We ran ωB97M-V//ωB97X-D3(BJ) on gaseous AsCl(NEtMe) (name: chloro(ethylmethylamido)arsenic) (remark: not checked against measurements) and found that its adiabatic ionization potential is 6.72 eV. When an O atom (bonded to 1 In, 1 Ga and 2 Zn; 2.96 Å from the defect) at interstitial H (charge -1; as H on metal; nearest metals Zn at 1.7 Å, Zn at 1.7 Å, In at 2.5 Å, Ga at 3.0 Å and Zn at 3.2 Å) in amorphous In-Ga-Zn oxide (In:Ga:Zn = 2:1:1) is calculated with DFT-r2SCAN (remark: not checked against measurements; a learned potential made the glass; usually not the lowest form at this charge; without the cell's charged background, about 0.2 eV higher per unit of positive charge; with the core hole its sign may differ), the initial-state oxygen 1s core-electron binding energy minus its mean value in the film without defects is -0.07 eV and the initial-state contribution to the O 1s binding energy shift, referenced to the same atom with no defect present is 0.02 eV.